Simulation summary

[DFT-PBEsol] (11-20) Ga5N2P2Sb surface [R3m, #160], 5.5 Å thick layer: valence band maximum below the vacuum level = 4.6 eV
[r²SCAN+SOC] (11-20) Ga3B2P3Sb2 surface [R3m, #160], 5.6 Å thick layer: valence band maximum below the vacuum level = 5.0 eV
[DFT (LDA)] Ga2Ge2O7 [P21/c], (010) surface, 9.7 Å film: valence band maximum below the vacuum level = 8.0 eV
[DFT (LDA)] (100) CaAuBiSe3 surface [P2_1/m, #11], 15.1 Å thick layer: valence band maximum below the vacuum level = 5.0 eV
[HSEsol] AuCoF6, two-dimensional (2D) nanosheet: valence band maximum below the vacuum level = 10.3 eV
[HSE06+D3(BJ)] SbTeBr [P3m1, #156], two-dimensional (2D) nanosheet, layer count 1 (remark: doubtful): valence band maximum below the vacuum level = 6.7 eV
[MS0] ordered HfS1.5Se0.5, Te_Se in a sheet, site fraction 1/6: valence band maximum below the vacuum level = 6.3 eV
[TM] RhNbO4, (001)-oriented film, ~13 Å thick, indexed on the ordered crystal's axes, outermost O replaced by Se: valence band maximum below the vacuum level = 5.4 eV